{"formula": "orthorhombic InAg₆Cu₂", "sg": "Immm, orthorhombic", "xc": "r2SCAN+rVV10", "DOS within ~0.2 eV of EF [states/eV per atom]": 0.292}
{"formula": "rhombohedral InTiSc₂O₆", "sg": "R3, rhombohedral", "case": "at 4 GPa", "xc": "r²SCAN", "DOS within ~0.2 eV of EF [states/eV per atom]": 0.348, "spin polarization near EF [%]": 100, "largest on-site spin moment [Bohr magnetons]": 0.779}
{"formula": "tetragonal ReMgSr₂O₆", "sg": "I4/m, tetragonal", "xc": "PBEsol", "DOS within ~0.2 eV of EF [states/eV per atom]": 0.416, "spin polarization near EF [%]": 60.13, "largest on-site spin moment [Bohr magnetons]": 0.668}
{"formula": "trigonal Sc₂C", "sg": "P3̄m1, trigonal", "case": "at 16 GPa", "xc": "PBEsol", "DOS within ~0.2 eV of EF [states/eV per atom]": 0.835, "mean Fermi speed [10⁵ m/s]": 2.032}
{"formula": "hexagonal Mo₂NbTe₆", "sg": "P6̄m2, hexagonal", "xc": "vdW-DF3-opt1", "DOS within ~0.2 eV of EF [states/eV per atom]": 0.398}
{"formula": "orthorhombic Ta₅TiNb₂", "sg": "Imm2, orthorhombic", "xc": "r2SCAN+rVV10", "DOS within ~0.2 eV of EF [states/eV per atom]": 1.319}
{"formula": "monoclinic ReNb₂S₃Se₃", "sg": "Cm, monoclinic", "xc": "r2SCAN+SOC", "DOS within ~0.2 eV of EF [states/eV per atom]": 0.369}
{"formula": "trigonal PbIrBaO₆", "sg": "P312, trigonal", "xc": "revTPSS", "DOS within ~0.2 eV of EF [states/eV per atom]": 0.390, "spin polarization near EF [%]": 53.81, "largest on-site spin moment [Bohr magnetons]": 1.333}
{"formula": "tetragonal ZnIr₂Ta₂", "sg": "P4/mbm, tetragonal", "xc": "PBEsol", "DOS within ~0.2 eV of EF [states/eV per atom]": 0.505}
{"formula": "tetragonal Y₂Mg", "sg": "I4/mmm, tetragonal", "case": "on the lattice of MgLa2", "xc": "r2SCAN+rVV10", "DOS within ~0.2 eV of EF [states/eV per atom]": 1.600, "mean Fermi speed [10⁵ m/s]": 1.972}
{"formula": "cubic GaCoRuV", "sg": "F4̄3m, cubic", "xc": "AM05", "DOS within ~0.2 eV of EF [states/eV per atom]": 0.945, "mean Fermi speed [10⁵ m/s]": 1.762, "spin polarization near EF [%]": 75.89, "largest on-site spin moment [Bohr magnetons]": 0.682}
{"formula": "orthorhombic ScSe₃", "sg": "Cmcm, orthorhombic", "case": "-1.2% uniaxial strain along [010]", "xc": "LDA", "DOS within ~0.2 eV of EF [states/eV per atom]": 0.206}
{"formula": "tetragonal Al₄Fe", "sg": "I4/m, tetragonal", "xc": "BLYP", "DOS within ~0.2 eV of EF [states/eV per atom]": 0.521}
{"formula": "Pt2Cu2Mn", "sg": "R-3m", "case": "on the lattice of Pt2Cu2Al", "xc": "r2SCAN+rVV10", "DOS within ~0.2 eV of EF [states/eV per atom]": 0.558, "spin polarization near EF [%]": -25.84, "largest on-site spin moment [Bohr magnetons]": 3.795}
{"formula": "trigonal BaSi2", "sg": "P-3m1", "case": "+0.75% biaxial strain in the (11-20) plane", "xc": "r²SCAN", "DOS within ~0.2 eV of EF [states/eV per atom]": 0.276, "mean Fermi speed [10⁵ m/s]": 5.684, "E_strain [meV/atom]": 0.818, "mean biaxial stress (tension positive) [GPa]": 0.823}
{"formula": "rhombohedral CuCo₃W₂", "sg": "R3̄m, rhombohedral", "case": "on the lattice of Nb2Co3Cu", "xc": "mBEEF", "DOS within ~0.2 eV of EF [states/eV per atom]": 0.884, "spin polarization near EF [%]": -5.71, "largest on-site spin moment [Bohr magnetons]": 1.764}
{"formula": "rhombohedral AlZnAg₂Sc₄", "sg": "R3̄m, rhombohedral", "xc": "MS-PBEl", "DOS within ~0.2 eV of EF [states/eV per atom]": 0.722}
{"formula": "rhombohedral Ga₃AuZr₂", "sg": "R3̄m, rhombohedral", "xc": "PBEsol", "DOS within ~0.2 eV of EF [states/eV per atom]": 0.510}
{"formula": "NbMo", "sg": "C2/m", "xc": "WC", "DOS within ~0.2 eV of EF [states/eV per atom]": 0.648}
{"formula": "tetragonal Fe₂NpSi₂", "sg": "I4/mmm, tetragonal", "case": "+4.5% biaxial strain in the (001) plane", "xc": "SCAN+rVV10", "remark": "doubtful", "DOS within ~0.2 eV of EF [states/eV per atom]": 0.988, "spin polarization near EF [%]": -46.24, "largest on-site spin moment [Bohr magnetons]": 3.458}
{"formula": "BaZnSi", "sg": "P63/mmc", "xc": "PBEsol+D3+SOC", "DOS within ~0.2 eV of EF [states/eV per atom]": 0.345}
{"formula": "orthorhombic SnAlIrCa", "sg": "Cmc2₁, orthorhombic", "case": "at 2 GPa", "xc": "optB88-vdW", "DOS within ~0.2 eV of EF [states/eV per atom]": 0.455}
{"formula": "cubic Zn₃CoLa", "sg": "Pm3̄m, cubic", "xc": "r²SCAN", "DOS within ~0.2 eV of EF [states/eV per atom]": 0.636, "spin polarization near EF [%]": -2.74, "largest on-site spin moment [Bohr magnetons]": 1.086}
{"formula": "HfPd8", "sg": "I4/mmm", "case": "+2% uniaxial strain along [001]", "xc": "HSE06", "DOS within ~0.2 eV of EF [states/eV per atom]": 0.634, "E_strain [meV/atom]": 1.183, "tension-positive uniaxial stress [GPa]": 1.288}
{"formula": "rhombohedral Si₂C₃", "sg": "R3m, rhombohedral", "case": "at 2 GPa", "xc": "SCAN", "DOS within ~0.2 eV of EF [states/eV per atom]": 0.059}
{"formula": "monoclinic Al₂NiCu₄Ag", "sg": "Pm, monoclinic", "case": "on the lattice of AgCu4NiSn2", "xc": "r²SCAN", "DOS within ~0.2 eV of EF [states/eV per atom]": 0.395}
{"formula": "tetragonal V₂Se", "sg": "P4/nmm, tetragonal", "case": "+2.4% uniaxial strain along [001], other dimensions held", "xc": "TASK", "DOS within ~0.2 eV of EF [states/eV per atom]": 0.715}
{"formula": "cubic InAu₆Sr₂", "sg": "Fm3̄m, cubic", "case": "at 1 GPa", "xc": "BLYP", "remark": "doubtful", "DOS within ~0.2 eV of EF [states/eV per atom]": 0.241}
{"formula": "monoclinic BiSn₂Cu", "sg": "P2₁/m, monoclinic", "xc": "r²SCAN", "DOS within ~0.2 eV of EF [states/eV per atom]": 0.470}
{"formula": "tetragonal HgPb₄Te₅", "sg": "I4/mmm, tetragonal", "case": "+2% biaxial strain in the (001) plane", "xc": "r2SCAN+rVV10", "remark": "doubtful: the average over energy may be far from the value at the Fermi level itself, and can even change the other way", "DOS within ~0.2 eV of EF [states/eV per atom]": 0.167}
{"formula": "tetragonal SnHg₂S₂Te", "sg": "I4/mmm, tetragonal", "xc": "LDA", "DOS within ~0.2 eV of EF [states/eV per atom]": 0.282}
{"formula": "IrIn2", "sg": "Fm-3m", "case": "on the lattice of IrPb2", "xc": "PBEsol", "DOS within ~0.2 eV of EF [states/eV per atom]": 0.537, "mean Fermi speed [10⁵ m/s]": 7.614, "G_VRH [GPa]": 29.83, "polycrystalline Young's modulus (Hill) [GPa]": 76.97, "second-order elastic constant C11 [GPa]": 98.35, "second-order elastic constant C12 [GPa]": 42.47}